{"compound": "lanthanum molybdenum oxide LaMoO4", "space_group": "I4_1/amd", "system": "constrained to the GdMoO4 lattice", "method": "DFT-r2SCAN", "net spin moment [Bohr magnetons per atom]": 0.17}
{"compound": "ordered CdBe2Se1.5Te1.5", "space_group": "P3m1", "method": "DFT-HSE06", "calculated electronic band gap [eV]": 1.28}
{"compound": "Ca2TiO4", "space_group": "P4122", "system": "+1.5% uniaxial strain along [001]", "method": "DFT-r2SCAN", "volume per atom [Å3/atom]": 13.7}
{"compound": "Fe2AuNi4 intermetallic", "space_group": "Imm2", "method": "DFT-HSE06", "net spin moment [Bohr magnetons per atom]": 1.34}